Simulation summary

## Sn₂AuIrZr₂(11-20) surface in R3m, d_slab = 4.5 Å
r²SCAN+D3(BJ)-ATM results
calculated band gap: 0.26 eV

## Ge5Si2C5 in Pm, neutral C vacancy (site 5 of 5), 24-atom cell, from the pure elements
PBEsol results
formation energy: 0.65 eV

## ordered LiTa₀.₅Nb₀.₅O₃(11-20) surface in R-3, d_slab = 5.2 Å
AM05 results
remark: doubtful: it includes the strain energy of another functional's geometry
surface energy: 0.92 J/m²

## ordered Sc₀.₆Ga₀.₄N in C2/m
LDA results
remark: without LO-TO splitting
highest zone-center phonon: 621 cm⁻¹

## AlGaZnO4 in Imma
PBEsol results
volume: 9.9 Å³ per atom

## H₄CoO₂Cl₂ in C2/m, substitutional iron on the cobalt site (Fe_Co), substituted fraction x = 1/4
r2SCAN results
substitution energy: -0.20 eV

## In₂NAs(11-20) surface in R3m, d_slab = 7.7 Å
LDA results
remark: doubtful: it includes the strain energy of another functional's geometry
surface energy: 0.49 J/m²

## hexagonal-diamond Ge(11-20) surface, 8.1 Å thick hydrogen-passivated film
RPBE results
ionization energy: 4.52 eV

## CrVAs₂(010) surface in Pmc2₁, d_slab = 12.3 Å
PBEsol results
density of states within about 0.2 eV of the Fermi level: 0.721 states/eV per atom

## InNiAg(100) surface in I4mm, d_slab = 7.9 Å
PBEsol results
work function: 4.28 eV

## gamma-SnF₂(001) surface, d_slab = 6.2 Å
PBEsol results
ionization energy: 5.82 eV

## PbMgO₂ in P4mm, 2D sheet, 4 layers thick
PBE+D3(BJ) results
calculated smallest direct gap: 1.625 eV